First-principles data

An In atom (bonded to 6 O; 3.75 Å from the defect) at interstitial H (charge -1; as H on metal; nearest metals Zn at 1.9 Å, In at 1.9 Å, In at 2.1 Å, In at 3.1 Å and In at 3.2 Å) in a-In–Ga–Zn–O with cation ratio In:Ga:Zn = 3:1:1 was studied in DFT-r2SCAN (remark: not checked against measurements; a learned potential made the glass; usually not the lowest form at this charge; includes a lasting rearrangement of the glass; without the cell's charged background, about 0.2 eV higher per unit of positive charge; with the core hole its sign may differ), where its initial-state In 1s binding-energy shift (relative to its element's mean in the defect-free film) equals -0.33 eV and its initial-state In 1s binding-energy shift (relative to the same atom without the defect) equals -0.02 eV.

Within r²SCAN+rVV10, the band of the antisymmetric C-H stretch of CH3 bonded to C (2 modes per cell) at the reacting site after the step N-H* + Si(nPr)(OMe)3 → N-Si(nPr)(OMe)2* + MeOH on β-Si3N4(0001) with NH2 and NH coverages of 6.0 and 6.0 nm⁻² (cell covering 1.5 square nanometres) (remark: such values missed their lab check in r2SCAN+rVV10; the product may have lower forms) is found to have a harmonic wavenumber of the band's lowest mode of 3074 cm-1 and a harmonic wavenumber of the band's highest mode of 3082 cm-1.